Computed values

With ωB97X-D3(BJ), we obtain for the metathesis reaction Nb(CH3O)5 + Zn(C2H5)2 → Nb(C2H5)(CH3O)4 + Zn(C2H5)(CH3O) in the gas phase a first reactant's reacting Nb–O bond length of 1.90 Å, a Mayer bond index for the Nb-O bond that reacts in the first reactant of 0.96, a first reactant's Hirshfeld charge on niobium of 1.00 e, a R_Zn–C (reacting bond in reactant 2) of 1.96 Å, a Mayer bond order of the reacting Zn-C bond in the second reactant of 0.97 and a Zn Hirshfeld charge (reactant 2) of 0.48 e.